First-principles data

Task: estimate the PET-OMat-S (machine-learned potential) result for tetragonal Al3Au5 (space group P4/mmm) (remark: without LO-TO splitting).
Answer: ω_max(Γ) 275 cm-1

Task: estimate the PET-MAD-S 1.6 (machine-learned potential) result for tetragonal WNbTi2N2 (space group P4mm) (remark: without LO-TO splitting).
Answer: ω_max(Γ) 545 cm-1

Task: estimate the DFT (PBEsol) result for orthorhombic Ta5Sc (space group Cmmm) (remark: without LO-TO splitting).
Answer: ω_max(Γ) 230 cm-1

Q: What does DFT (r2SCAN) give for Hg2Zn2SSe3 (space group R3m) (remark: without LO-TO splitting)?
A: The ω_max(Γ) is 275 cm-1.